First-principles data

amorphous In-Ga-Zn oxide (In:Ga:Zn = 10:1:1), In atom (bonded to 6 O; 3.82 Å from the defect) at an O vacancy holding one H (charge +1; as H on metal; the missing O was bonded to 1 In, 1 Ga and 1 Zn; nearest metals Ga at 1.8 Å, Zn at 2.0 Å, In at 2.2 Å, In at 3.3 Å and In at 3.7 Å) by LAK on r²SCAN geometries (remark: such values missed their lab check, which had only other elements; a learned potential made the glass; the structure isn't a minimum in HSE06) -> quadrupole coupling C_Q of ¹¹⁵In 283 MHz
amorphous phase of In-Ga-Zn-O with 3:2:1 cation stoichiometry, In atom (neighbours O at 2.12, 2.13, 2.13, 2.17 and 2.18 Å; nearest metal Zn at 2.99 Å; 2.37 Å from the defect) at an O vacancy (charge +2; the missing O was bonded to 2 In and 1 Ga; nearest metals Ga at 2.1 Å, In at 2.4 Å, In at 2.4 Å, In at 3.5 Å and Ga at 3.7 Å) by DFT-r2SCAN (remark: such values missed their lab check, which had only other elements; a learned potential made the glass) -> quadrupole coupling C_Q of ¹¹⁵In 184 MHz, field-gradient asymmetry η 0.66
In-Ga-O in the amorphous phase (In:Ga at. ratio 2:1), In atom (with a share of the trapped electrons; neighbours O at 2.09, 2.15, 2.21 and 2.22 Å; nearest metal Ga at 2.62 Å; 3.38 Å from the defect) at an O vacancy holding one H (charge -1; as H on metal; the missing O was bonded to 2 In and 1 Ga; nearest metals In at 1.9 Å, In at 2.0 Å, Ga at 2.8 Å, In at 3.4 Å and In at 3.4 Å) by DFT-r2SCAN (remark: such values missed their lab check, which had only other elements; a learned potential made the glass; it may ionize in a larger cell; metals trap two of the electrons, and in HSE06 such forms are almost never as stable as charge +1; includes a lasting rearrangement of the glass; the sign means little, as η is near 1) -> quadrupole coupling C_Q of ¹¹⁵In 218 MHz, field-gradient asymmetry η 0.93
amorphous In-Ga oxide (In:Ga = 1:2), In atom (bonded to 5 O at 2.10 to 2.22 Å), defect-free, quenched sample 5 by LAK on r²SCAN geometries (remark: such values missed their lab check, which had only other elements; a learned potential made the glass) -> quadrupole coupling C_Q of ¹¹⁵In 189 MHz
In-Zn-O in the amorphous phase (In:Zn at. ratio 5:1), In atom (bonded to 5 O; 2.97 Å from the defect) at interstitial H (charge -1; as H on metal; nearest metals In at 1.8 Å, In at 2.2 Å, In at 2.8 Å, In at 3.0 Å and In at 3.3 Å) by DFT-r2SCAN (remark: such values missed their lab check, which had only other elements; a learned potential made the glass; the structure isn't a minimum in HSE06; usually not the lowest form at this charge) -> quadrupole coupling C_Q of ¹¹⁵In 156 MHz, field-gradient asymmetry η 0.81
In-Zn-O in the amorphous phase (In:Zn at. ratio 1:1), In atom (bonded to 5 O; 2.96 Å from the defect) at an O vacancy holding one H (charge +1; as H on metal; the missing O was bonded to 1 In and 3 Zn; nearest metals Zn at 2.0 Å, In at 2.2 Å, Zn at 2.3 Å, In at 3.0 Å and Zn at 3.1 Å) by LAK on r²SCAN geometries (remark: such values missed their lab check, which had only other elements; a learned potential made the glass; includes a lasting rearrangement of the glass) -> quadrupole coupling C_Q of ¹¹⁵In 244 MHz
amorphous phase of In-Ga-Zn-O with 3:1:1 cation stoichiometry, In atom (bonded to 5 O; 3.70 Å from the defect) at an O vacancy holding one H (charge +1; as H on metal; the missing O was bonded to 2 In and 2 Zn; nearest metals Zn at 1.9 Å, Zn at 1.9 Å, In at 2.1 Å, In at 2.5 Å and Zn at 3.7 Å) by LAK on r²SCAN geometries (remark: such values missed their lab check, which had only other elements; a learned potential made the glass) -> quadrupole coupling C_Q of ¹¹⁵In 128 MHz
amorphous In-Zn oxide (In:Zn = 1:3), In atom (bonded to 6 O; 3.34 Å from the defect) at an O vacancy with one H 2.1 Å away (charge -1; as H on metal; the missing O was bonded to 2 In and 2 Zn; the metals nearest to the vacant site are Zn at 1.7 Å, In at 2.0 Å, Zn at 2.3 Å, In at 2.6 Å and Zn at 2.6 Å) by HSE06 on r²SCAN geometries (remark: such values missed their lab check, which had only other elements; a learned potential made the glass; it may ionize in a larger cell; metals trap two of the electrons, and in HSE06 such forms are almost never as stable as charge +1) -> quadrupole coupling C_Q of ¹¹⁵In 139 MHz
In-Zn-O in the amorphous phase (In:Zn at. ratio 2:1), In atom (bonded to 6 O at 2.07 to 2.38 Å) (the lower in coupling of 2 such), pristine structure from quench run 7 by r²SCAN with semicore states (remark: such values missed their lab check, which had only other elements; a learned potential made the glass) -> quadrupole coupling C_Q of ¹¹⁵In -240 MHz
In-Ga-O in the amorphous phase (In:Ga at. ratio 1:5), In atom (bonded to 5 O; 3.49 Å from the defect) at interstitial H (charge -1; as H on metal; nearest metals Ga at 1.5 Å, Ga at 3.0 Å, Ga at 3.0 Å, Ga at 3.2 Å and Ga at 3.3 Å) by LAK on r²SCAN geometries (remark: such values missed their lab check, which had only other elements; a learned potential made the glass; usually not the lowest form at this charge; the sign means little, as η is near 1) -> quadrupole coupling C_Q of ¹¹⁵In 213 MHz
amorphous phase of In-Ga-Zn-O with 5:1:6 cation stoichiometry, In atom (bonded to 5 O; to 6 O without the defect; 2.56 Å from the defect) at an O vacancy (charge 0; the missing O was bonded to 3 In; nearest metals In at 1.5 Å, In at 2.2 Å, In at 2.6 Å, In at 3.5 Å and Zn at 3.5 Å) by LAK on r²SCAN geometries (remark: such values missed their lab check, which had only other elements; a learned potential made the glass; includes a lasting rearrangement of the glass; the sign means little, as η is near 1) -> quadrupole coupling C_Q of ¹¹⁵In 276 MHz
amorphous In-Ga-Zn oxide (In:Ga:Zn = 1:3:2), In atom (with a share of the trapped electrons; neighbours O at 2.16, 2.25, 2.27 and 2.28 Å; nearest metal Zn at 2.72 Å; 1.8 Å from the defect) at an O vacancy (charge 0; the missing O was bonded to 2 In and 2 Zn; nearest metals Zn at 1.4 Å, In at 1.8 Å, Zn at 2.3 Å, In at 3.1 Å and Zn at 3.2 Å) by DFT-r2SCAN (remark: such values missed their lab check, which had only other elements; a learned potential made the glass) -> quadrupole coupling C_Q of ¹¹⁵In -319 MHz, field-gradient asymmetry η 0.85